{"formula": "amorphous SiO2 surface bearing 4.1 OH groups per nm²", "case": "reaction [C8H10O2Si]H* + RuO4 → [C8H10O2Si]ORuO2(OH)* at a full inhibitor layer of trimethoxy(phenyl)silane (bound by SiPh(OMe)3 + H* → SiC8H11O2* + CH4O; 2.1 per nm²), less one molecule per cell,, 1.45 nm² cell", "xc": "r²SCAN+rVV10", "remark": "one patch of a glass that a learned potential made; the reference layer relaxed to a lower form; the slab has a lower form", "Bader charge of the reacting C atom at the transition state [e]": 0.54, "Bader charge of the reacting H atom at the transition state [e]": 0.38}
{"formula": "O vacancy holding two H in amorphous In-Zn oxide (In:Zn = 1:1)", "case": "mean over sites", "xc": "HSE06", "remark": "a learned potential made the glass; not checked against measurements; the RPA puts such levels lower in energy", "transition level below conduction band (+2/0) [eV]": -1.07, "transition level below conduction band (+2/0, after any downhill hop at each charge) [eV]": -0.89}
{"formula": "otherwise H-covered Si0.75Ge0.25(001)-2×1, strained to the lattice of Si (−1.0%)", "case": "reaction Ge2H6(g) → GeH3* + GeH3* (dissociative adsorption) at the two atoms of one dimer (bare Si and bare Si), 2.36 nm² cell", "xc": "HSE06-D3(BJ)//r²SCAN+rVV10", "remark": "not checked against measurements; one random arrangement of the alloy", "adsorption energy before reaction (negative if bound) [eV]": -0.72, "reaction energy (from the separated reactants to the product) [eV]": -2.86}
{"formula": "adsorbate-free Ir (111) facet", "case": "Cl atom (in Cl4Ta; bonded to Ta, and to Ir of the surface; one of 3 alike) of the adsorbed product of the step TaCl5 → TaCl4* + Cl*, coverage 0.98 per nm²", "xc": "r²SCAN ΔSCF on r²SCAN+rVV10 geometries", "remark": "not checked against measurements; the product may have lower forms", "core-level Cl 2p3/2 binding-energy shift (relative to Cl bonded to Ta in gaseous TaCl5, the mean over its unlike such atoms, after adding the adsorbate-free surface's work function) [eV]": -1.73, "initial-state part of the Cl 2p3/2 shift (relative to Cl bonded to Ta in gaseous TaCl5, the mean over its unlike such atoms, after adding the adsorbate-free surface's work function) [eV]": 0.75, "final-state (screening) part of the Cl 2p3/2 shift (relative to Cl bonded to Ta in gaseous TaCl5, the mean over its unlike such atoms, after adding the adsorbate-free surface's work function) [eV]": -2.48}